{"formula": "TlCrO2Cl2", "sg": "Pmm2", "case": "sheet, 1 layer", "xc": "HSE06 hybrid DFT", "theoretical E_gap [eV]": 2.57}
{"formula": "Bi3Mn2", "sg": "R-3c", "case": "(0001) surface plane, 8.7 Å slab", "xc": "HSE12", "theoretical E_gap [eV]": 0.00}